Computed values

| compound | space group | case | theory | remark | result | observed |
|---|---|---|---|---|---|---|
| α-Sn | Fd-3m | neutral F interstitial, 32-atom cell, from the pure elements | r²SCAN+D3(BJ)-ATM | doubtful | formation enthalpy -2.66 eV | - |
| BaFe2Al9 | P6/mmm | - | r²SCAN | - | DOS within ~0.4 eV of EF 0.569 states/eV per atom | - |
| TiSiC2 | P63mc | (11-20) surface, 6.4 Å film | GGA-PBE | - | VBM depth below vacuum 4.16 eV | - |
| ZrGe | P63/mmc | (10-10) surface, 9.9 Å film | GGA-PBE | - | surface energy 1.14 J/m² | - |
| wurtzite aluminum phosphide | P6_3mc | (10-10)-oriented surface, 10.0 Å film | HSE06@PBE | - | computed bandgap 2.59 eV | bulk AlP (zinc blende, F-43m): band gap 2.43 eV (298 K) |
| SnGeSb2 | R3m | - | GGA-PBEsol | doubtful | DOS within ~0.4 eV of EF 0.351 states/eV per atom | - |
| lithium bismuthate | R-3 | - | GGA-PBE | - | electron band mass 0.36 m_0 | - |
| GaSn | - | (100)-cut slab, about 11 Å thick, with Ge for the outermost Sn | GGA-PBE | - | average nearest-neighbor distance ⟨dNN⟩ 2.772 Å; thickness between the outermost atoms 7.948 Å; nearest-neighbour distance from a substitution site to the rest of the slab 2.691 Å | - |